Q: What does DFT-r2SCAN give for Y3Pd7 [C2/m]?
A: The average net Bader charge per Y atom is 1.70 e and the average net Bader charge per Pd atom is -0.73 e.

Task: estimate the DFT-r2SCAN result for La3CuZn3 intermetallic [Imm2].
Answer: average net Bader charge per La atom 1.14 e, average net Bader charge per Cu atom -0.81 e and average net Bader charge per Zn atom -0.87 e

Q: What does DFT-r2SCAN give for Mg2ZnGa8 intermetallic [P4/mmm]?
A: The average net Bader charge per Mg atom is 1.58 e, the average net Bader charge per Zn atom is -0.02 e and the average net Bader charge per Ga atom is -0.39 e.

Q: What does DFT-r2SCAN give for VFe6Sn intermetallic [P4/mmm]?
A: The average net Bader charge per V atom is 0.89 e, the average net Bader charge per Fe atom is -0.13 e and the average net Bader charge per Sn atom is -0.10 e.

Task: estimate the DFT-r2SCAN result for barium rhodium rhenium oxide (Ba4RhRe2O12) [R3m].
Answer: average net Bader charge per Ba atom 1.64 e, average net Bader charge per Rh atom 1.37 e, average net Bader charge per Re atom 2.87 e and average net Bader charge per O atom -1.14 e

Task: estimate the DFT-r2SCAN result for TaMnPt14 [P4/mmm].
Answer: average net Bader charge per Ta atom 1.89 e, average net Bader charge per Mn atom 1.14 e and average net Bader charge per Pt atom -0.22 e

Q: What does DFT-r2SCAN give for Ta3W2Fe intermetallic [P4/mmm]?
A: The average net Bader charge per Ta atom is 0.74 e, the average net Bader charge per W atom is -0.73 e and the average net Bader charge per Fe atom is -0.75 e.

Task: estimate the DFT-r2SCAN result for barium rhodium nitride (BaRhN) [P42/mmc].
Answer: average net Bader charge per Ba atom 1.34 e, average net Bader charge per Rh atom -0.10 e and average net Bader charge per N atom -1.24 e

Task: estimate the DFT-r2SCAN result for NbV7Mo4 [P-1].
Answer: average net Bader charge per Nb atom 0.04 e, average net Bader charge per V atom 0.38 e and average net Bader charge per Mo atom -0.67 e

Q: What does DFT-r2SCAN give for vanadium boride (V2B3) [Cmcm]?
A: The average net Bader charge per V atom is 1.20 e and the average net Bader charge per B atom is -0.80 e.

Q: What does DFT-r2SCAN give for CaZrB4 [P6/mmm]?
A: The average net Bader charge per Ca atom is 1.29 e, the average net Bader charge per Zr atom is 1.74 e and the average net Bader charge per B atom is -0.76 e.

Task: estimate the DFT-r2SCAN result for Ti8C2N3 [C2/m].
Answer: average net Bader charge per Ti atom 1.26 e, average net Bader charge per C atom -2.18 e and average net Bader charge per N atom -1.92 e

Q: What does DFT-r2SCAN give for BaSrAuZn intermetallic [Amm2]?
A: The average net Bader charge per Ba atom is 1.07 e, the average net Bader charge per Sr atom is 1.27 e, the average net Bader charge per Au atom is -1.60 e and the average net Bader charge per Zn atom is -0.74 e.

Q: What does DFT-r2SCAN give for La2MgAl7 intermetallic [P-4m2]?
A: The average net Bader charge per La atom is 1.32 e, the average net Bader charge per Mg atom is 1.46 e and the average net Bader charge per Al atom is -0.59 e.

Q: What does DFT-r2SCAN give for Ba2GaSn3 intermetallic [Pmm2]?
A: The average net Bader charge per Ba atom is 1.24 e, the average net Bader charge per Ga atom is -0.44 e and the average net Bader charge per Sn atom is -0.68 e.

Q: What does DFT-r2SCAN give for Sc5PdZn4 [P4/mmm]?
A: The average net Bader charge per Sc atom is 1.48 e, the average net Bader charge per Pd atom is -1.75 e and the average net Bader charge per Zn atom is -1.41 e.

Q: What does DFT-r2SCAN give for Cs3Sr2F7 [I4/mmm]?
A: The average net Bader charge per Cs atom is 0.91 e, the average net Bader charge per Sr atom is 1.69 e and the average net Bader charge per F atom is -0.87 e.

Task: estimate the DFT-r2SCAN result for CmCrPo2O [C2/m].
Answer: average Bader charge of Cm 1.86 e, average net Bader charge per Cr atom 1.01 e, average net Bader charge per Po atom -0.76 e and average net Bader charge per O atom -1.35 e

Q: What does r²SCAN+rVV10 give for RbNaCdCl4 [P21/m]?
A: The average net Bader charge per Rb atom is 0.88 e, the average net Bader charge per Na atom is 0.89 e, the average net Bader charge per Cd atom is 1.13 e and the average net Bader charge per Cl atom is -0.72 e.

Task: estimate the DFT-r2SCAN result for RbC2O2 [C2/m].
Answer: average net Bader charge per Rb atom 0.90 e, average net Bader charge per C atom 0.85 e and average net Bader charge per O atom -1.30 e

Task: estimate the DFT-r2SCAN result for SnGeSiO6 [P312].
Answer: average net Bader charge per Sn atom 2.66 e, average net Bader charge per Ge atom 2.59 e, average net Bader charge per Si atom 3.33 e and average net Bader charge per O atom -1.43 e

Task: estimate the DFT-r2SCAN result for NiCu2Au4 intermetallic [I4/mmm].
Answer: average net Bader charge per Ni atom 0.27 e, average net Bader charge per Cu atom 0.39 e and average net Bader charge per Au atom -0.26 e

Task: estimate the r²SCAN+U result for calcium lanthanum manganese oxide (CaLa7Mn8O24) [Pm].
Answer: average net Bader charge per Ca atom 1.63 e, average net Bader charge per La atom 2.15 e, average net Bader charge per Mn atom 1.82 e and average net Bader charge per O atom -1.30 e

Task: estimate the DFT-r2SCAN result for YZr2Al2 intermetallic [P4/mbm].
Answer: average net Bader charge per Y atom 1.23 e, average net Bader charge per Zr atom 0.70 e and average net Bader charge per Al atom -1.31 e

Task: estimate the r²SCAN+U+rVV10 result for Cs2KCrBr6 [Fm-3m].
Answer: average net Bader charge per Cs atom 0.87 e, average net Bader charge per K atom 0.82 e, average net Bader charge per Cr atom 1.52 e and average net Bader charge per Br atom -0.68 e

Q: What does DFT-r2SCAN give for hafnium zirconium silicide (Hf2Zr3Si4) [P21/c]?
A: The average net Bader charge per Hf atom is 1.40 e, the average net Bader charge per Zr atom is 1.25 e and the average net Bader charge per Si atom is -1.64 e.

Q: What does DFT-r2SCAN give for TaCr3Al2C2 [P3m1]?
A: The average net Bader charge per Ta atom is 0.91 e, the average net Bader charge per Cr atom is 0.65 e, the average net Bader charge per Al atom is 0.19 e and the average net Bader charge per C atom is -1.62 e.

Task: estimate the DFT-r2SCAN result for lanthanum yttrium sulfide (La2YS3) [P-3m1].
Answer: average net Bader charge per La atom 1.53 e, average net Bader charge per Y atom 1.80 e and average net Bader charge per S atom -1.62 e

Task: estimate the DFT-r2SCAN result for KLaMo2O8 [P-3m1].
Answer: average net Bader charge per K atom 0.90 e, average net Bader charge per La atom 2.30 e, average net Bader charge per Mo atom 2.72 e and average net Bader charge per O atom -1.08 e

Task: estimate the DFT-r2SCAN result for Er3Co2Ge4 [C2/m].
Answer: average net Bader charge per Er atom 1.54 e, average net Bader charge per Co atom -0.38 e and average net Bader charge per Ge atom -0.96 e

Q: What does DFT-r2SCAN give for CaGe(BO3)2 [C2/c]?
A: The average net Bader charge per Ca atom is 1.64 e, the average net Bader charge per Ge atom is 2.64 e, the average net Bader charge per B atom is 2.42 e and the average net Bader charge per O atom is -1.52 e.

Q: What does DFT-r2SCAN give for Ti5Ni2Zn4 intermetallic [Pbam]?
A: The average net Bader charge per Ti atom is 1.20 e, the average net Bader charge per Ni atom is -1.39 e and the average net Bader charge per Zn atom is -0.81 e.